Simulation summary

1. Ir(111) with a (2×2) O adlayer at quarter-monolayer coverage in fcc hollows, band of the bend of CH bonded to two C and Ru (mixed with the C-C stretch of CH bonded to two C and Ru; the highest in wavenumber of 6 such; 2 modes per cell) at the reacting site after the step RuCp2 → Ru(C5H5)* + C5H5*, computational cell 1.0 nm² in area: PBEsol (remark: not checked against measurements; the product may have lower forms) out-of-plane IR intensity per cell 0.3 km/mol
2. one Xe atom on free-standing monolayer h-BN with a 16-atom hole (four rings, fused as in pyrene) whose 10 rim atoms each carry one H, the relaxed defect's two sides differ, and one is called the upper: RPBE-D3(0) on r2SCAN+rVV10 geometries (remark: r2SCAN+rVV10 missed its lab check on the few such cases measured; partly strain, at r2SCAN+rVV10's lattice constant; only a gas that has settled in a well meets a barrier) saddle-point energy for passage through the sheet, referenced to the gas phase -0.116 eV
3. low-density SiO2 glass, reaction Si-O + H2 → Si-H + H-O of one molecule with one Si-O bond, local geometry of one site selected for a low transition state: Si–O 1.62 Å, Si–O–Si 129°, 4 O nearest neighbours at the attacked Si, 2 Si at the leaving O: r2SCAN+rVV10 (remark: this method missed its lab check on reaction energies; the glass is a bond-switching model) energy change on reaction, starting from the free gas and the gas-free glass (negative when favoured) 1.40 eV
4. a single Fe adatom at a close-packed step of W(110): r2SCAN+rVV10 (remark: the slab's magnetism may be an artefact) adsorption energy difference between the foot of the step and the terrace (step minus terrace, negative if the step is favored) -0.499 eV
5. O vacancy near the interface of HfO2/SiO2 on Si(001) (model 2), 1.1 Å into the amorphous HfO2 from interface 3, the second interface of SiO2 with HfO2, at a site bonded to 2 Hf + 1 Si, Fermi level at the VBM of Si, against O2 molecules: r2SCAN (remark: one site in one model; includes a wider rearrangement of the stack; not converged with the cell's size; a lower structure may be missing; not checked against measurements) defect formation energy in charge state +2 4.89 eV
6. protolytic elimination of HF from Mo(CH3O)2F4 + CH3OH to form Mo(CH3O)3F3 in the gas phase: transition-state theory with Eckart tunneling on ωB97M-V//ωB97X-D3(BJ) (remark: this method missed its lab check on rates) log10(k_∞/k_coll) at 100 °C -11.7, log10(k_∞/k_coll) at 200 °C -10.4, log10(k_∞/k_coll) at 300 °C -9.6, log10(k_∞/k_coll) at 400 °C -9.0
7. bare monoclinic HfO2(001), Xe atom (bonded to 2 F) of intact adsorbed XeF2, coverage 0.95 per nm²: r2SCAN on r2SCAN+rVV10 geometries (remark: the surface is metastable, as it has a lower form; at best metastable, as a reacted form is lower; less sure, as electrons probably drifted into a level that the hole pulls down) Bader charge of Xe with the core hole (hole charge included) 1.46 e, adsorbate Bader electron gain in the core-hole state (overstates charge transfer) 0.56
8. a C dangling bond (backed by three Si) near the interface of SiO2 on the polar faces of 4H-SiC, 0.8 Å into the 4H-SiC from interface 2, the C face, (000-1), of 4H-SiC against SiO2, total charge 0, reaction: C-F → bare C + F in a nearby bond: r2SCAN (remark: one path at one site in one model; the products have a lower arrangement; a lower spin state wasn't relaxed; not checked against measurements) activation energy of the reverse reaction 0.13 eV
9. Si3H8 adsorbate on the Si-terminated (011) surface of PtSi (axis setting b < a < c) precovered with 6.3 Cl atoms per nm², slab area 1.58 × 10⁻¹⁴ cm² per cell: rev-vdW-DF2 max. Si-H bond length (adsorbate) 1.50 Å, length of the Si–Si bond in the adsorbed state 2.35 Å
10. Zn2SnO4 (P4122) with Sb replacing 12.5% of the Sn atoms, i.e. 1.5×10²¹ Sb atoms per cm³, neutral dopants arranged periodically, fixed undoped r2SCAN cell, without spin-orbit interaction: TASK on r2SCAN geometries (remark: not checked against measurements) rigid-band E_F − E_CBM of the pure host at equal electron concentration 1.286 eV, density of states at the Fermi energy for a rigid-band model of the pristine host with equal electron density 2.3e+21 per eV per cm³
11. beta-gallium sesquioxide (C2/m, monoclinic), gallium-site hafnium neighboring a gallium-site vacancy (Hf_Ga–V_Ga), charge -2, on the Ga site with 4 O at 1.84 to 1.87 Å, atom: O with 2 Ga at 1.95 to 1.96 Å and 1 Hf at 2.04 Å, 2.0 Å from the defect: PBEsol ΔSCF on r2SCAN geometries (remark: such values missed their lab check) oxygen 1s core-electron binding energy minus its value at the same site in the defect-free lattice -1.15 eV, O 1s binding energy minus its site-averaged value in the defect-free lattice -1.37 eV
12. conversion of aqueous [Sc(C2H5NO2)(OH)(H2O)4]²⁺ to [Sc(C2H4NO2)2(H2O)3]⁺ with uptake of one C2H4NO2⁻ and loss of 2 H2O, ligand, in any protonation state: glycinate: PBE0-D3(BJ)/SMD//B3LYP-D4 with 12 explicit outer waters (remark: the same calculation in ωB97M-V/SMD missed its lab check; the method's mean absolute error on like measurements is 3.3 log units) log K for binding at 25 °C 7.2
13. clean GaN(10-10), surface Ga atom (bonded to 3 N, and to P of the adsorbate; 0.1 Å below the adsorbate-free surface's top heavy atom) beside intact adsorbed PH3, surface concentration Γ = 1.01 nm⁻²: HSE06 ΔSCF on r2SCAN+rVV10 geometries (remark: its lab check passed, but had no case like this; its calibration, in a metal, may not carry over) Ga 2p3/2 core ionization energy (relative to the vacuum level of the surface with no adsorbate, calibrated using one experimental peak) 1121.95 eV
14. reaction Ni(iPr-amd)2* → Ni(iPr-amd)* + iPr-amd* on Al/Ni-terminated NiAl(110) precovered with 3.0 C2H5 per nm², 1.64 nm² cell, iPr-amd: N,N'-diisopropylacetamidinate: harmonic transition-state theory on rev-vdW-DF2 (remark: this method missed its lab check on clean surfaces' barriers; the surface itself rearranges; DFT didn't follow the whole path; may be too fast, as any rise to the separated fragments isn't counted) log10 of the forward rate coefficient in s⁻¹ at 200 °C 8.5, log10 of the forward rate coefficient in s⁻¹ at 300 °C 9.3, log10 of the forward rate coefficient in s⁻¹ at 400 °C 9.9
15. individual Co adatom on Ag(111) at +1.5% (tensile) in-plane biaxial strain: RPBE (remark: the same calculation in r2SCAN+rVV10 missed its lab check on metal adatoms) E_ads (vs. isolated atom, negative = bound) -1.894 eV
16. zircon (ZrSiO4), oxygen divacancy (V_O–V_O), charge +1, spin 1/2, about C2v symmetry, nucleus: O with 1 Si at 1.63 Å and 2 Zr at 2.05 to 2.29 Å, 5.52 Å from the atom with the most spin, mean of 2 alike: r2SCAN on HSE06 geometries ¹⁷O nuclear quadrupole coupling e²Qq/h -2.86 MHz, N↑ − N↓ in the atom's Voronoi cell 0.004 electrons
17. zincite (zinc monoxide), interstitial iron (Fe_i), charge state +3, 5 unpaired electrons: PBEsol shortest Fe–O interatomic distance 1.84 Å, k_stretch(Fe–O) for the nearest O 14.0 eV/Å², 2nd to 3rd shortest Fe–O interatomic distance 1.90 Å, bond-stretching force constant between iron and each of its 2nd to 3rd closest oxygen atoms 9.7 eV/Å², distance between Fe and its 4th closest O neighbour 1.98 Å, bond-stretching force constant k between Fe and its 4th closest O atom 6.0 eV/Å²
18. antipolar orthorhombic Pbca Hf0.75Zr0.25O2 with a scandium cation fraction of 6.25% and a compensating oxygen-vacancy concentration of 1.56% of O sites, unstressed, disorder represented by a single Hf23Zr7Sc2O63 quasirandom cell: r2SCAN (remark: not checked against measurements) shortest pseudocubic lattice parameter 5.017 Å, second-longest pseudocubic lattice parameter 5.082 Å, largest pseudocubic lattice parameter 5.232 Å
19. hexagonal boron nitride, boron-site magnesium neighboring interstitial hydrogen (Mg_B–H_i), at the measured lattice, charge 0, atom: Mg with 4 N at 1.91 to 2.16 Å and 1 H at 2.00 Å, part of the defect: r2SCAN ground-state q_Bader(Mg) 1.62 e
20. gaseous Co(SiH3)(CO)3, name: tricarbonyl(silyl)cobalt: CCSD(T)//ωB97X-D3(BJ) (remark: not checked against measurements; a large triples correction) vertical IP 8.41 eV
21. Si2H6 on the Si-terminated tetragonal WSi2(112) surface at an initial Cl coverage of 8.0 atoms/nm², slab area 1.24 × 10⁻¹⁴ cm² per cell: optB88-vdW//rev-vdW-DF2 (remark: the same calculation in rev-vdW-DF2 missed its lab check on clean surfaces; the surface itself rearranges; the layer has a lower arrangement that the search missed; may include a further rebuilding of the surface) adsorbate binding energy (negative = attractive) -0.44 eV, change in adsorption energy relative to the clean surface (positive = weaker binding) 0.02 eV
22. Al–F bond cleavage in surface-bound Al(CH3CH(CH2)CH3)2F, giving adsorbed Al(CH3CH(CH2)CH3)2 and adsorbed F, on Al-terminated D023 ZrAl3(110): harmonic transition-state theory on RPBE//rev-vdW-DF2 log10 of the forward rate coefficient in s⁻¹ at 200 °C 9.5, log10 of the forward rate coefficient in s⁻¹ at 300 °C 10.1, log10 of the forward rate coefficient in s⁻¹ at 400 °C 10.6, log10 of the reverse rate coefficient in s⁻¹ per surface site at 300 °C, for unit coverages of the reacting species 10.9, log10 of the probability of reaction per surface impingement from the gas at 300 °C -5.6
23. substitutional Cl on one Se site with an adjacent Se vacancy on the opposite side of free-standing monolayer 2H-MoSe2: dielectric-dependent range-separated hybrid r2SCAN stable charge state at midgap Fermi level 0.00 e, q_max (stable charge states) 1 e, stable charge state, min. -1 e
24. Al(CH3CH(CH2)CH3)(acac) adsorbed on Al-terminated Ni2Al3(10-11), acac: acetylacetonate: rev-vdW-DF2 (remark: this method missed its lab check) E_form using solid Al and CH4, H2O and H2 gases as references 3.60 eV